According to HSE06, the (10-10) surface of Cs2SnHgBr6 [R-3] (9.2 Å film) has an average nearest-neighbor distance ⟨dNN⟩ of 2.830 Å, a film thickness (nucleus to nucleus) of 9.270 Å and a minimum distance between any two atoms of 2.495 Å.

At the SOGGA11 level, the B_Ge (q = 0) defect in Mn5B2Ge [Fmmm, no. 69] (32-atom cell, from the pure elements) (remark: doubtful: it includes the strain energy of another functional's geometry) shows a formation enthalpy of -1.14 eV.